Simulation summary

* KTb$_2$CuS$_4$ (Cmcm, no. 63): DFT (r2SCAN) ρ 4.98 g/cm³, energy above the convex hull of competing phases -26 meV/atom
* ordered In$_{0.5}$Ga$_{0.5}$Br$_2$ (Pnna, no. 52): r²SCAN+rVV10 theoretical Kane energy E$_P$ of the lowest direct interband transition 0.00 eV
* CaGeSi (I41md): DFT (PBEsol) magnetic moment 0.00 μB/atom
* jadeite (NaAlSi2O6) (C2/c): DFT (r2SCAN) E$_f$ -3.01 eV per atom [measured: formation enthalpy -3030.9 kJ/mol, or -3.1413 eV/atom (jadeite, 298 K)]